{"compound": "sodium superoxide", "space_group": "Pnnm", "method": "hybrid DFT (HSE06)", "largest absolute integrated magnetization in any O atomic sphere [μB]": 0.31}